Simulation summary

When SnGe2SiO8 (Cmmm) is calculated with MACE-MPA-0 (machine-learned potential) (remark: without LO-TO splitting), the highest zone-center phonon is 817 cm-1. We ran PET-OMat-S+D3(BJ) (machine-learned potential) on ordered KSbTe0.5Se1.5 (P1, triclinic) (remark: without LO-TO splitting) and found that its highest zone-center phonon is 210 cm-1. We ran PET-OMat-S (machine-learned potential) on intermetallic MnCoFe2Ni2 (P2/m, monoclinic) (remark: without LO-TO splitting) and found that its highest zone-center phonon is 289 cm-1. When Hg3SnSeTe3 (R3m, rhombohedral) is calculated with PBEsol (remark: without LO-TO splitting), the highest zone-center phonon is 140 cm-1. When SrTa2As2O11 (Cm, monoclinic) is calculated with PET-MAD-S 1.6 (machine-learned potential) (remark: without LO-TO splitting), the highest zone-center phonon is 1010 cm-1. When sodium tungsten bromide (Na2WBr6) (Fm-3m, cubic) is calculated with PBEsol (remark: without LO-TO splitting), the highest zone-center phonon is 227 cm-1. When cesium lanthanum telluride (CsLaTe2) (P63/mmc, hexagonal) is calculated with r²SCAN (remark: without LO-TO splitting), the highest zone-center phonon is 155 cm-1. When CdCr2GeO6 (R3) is calculated with SevenNet-0 (machine-learned potential) (remark: without LO-TO splitting), the highest zone-center phonon is 642 cm-1. We ran PET-OMat-S+D3(BJ) (machine-learned potential) on IrSi4O10 (P4/ncc, tetragonal) (remark: without LO-TO splitting) and found that its highest zone-center phonon is 1188 cm-1. We ran MACE-MPA-0 (machine-learned potential) on mercury cobalt sulfide (HgCoS2) (R-3m, rhombohedral) (remark: doubtful: it relaxed to a cell whose proportions differ from the given one's by over 8%; without LO-TO splitting) and found that its highest zone-center phonon is 299 cm-1. We ran r²SCAN on intermetallic CrOs3 (Pmmn, orthorhombic) (remark: without LO-TO splitting) and found that its highest zone-center phonon is 261 cm-1. We ran GAM on intermetallic Ir5Pd (P4/mmm, tetragonal) (remark: without LO-TO splitting) and found that its highest zone-center phonon is 206 cm-1.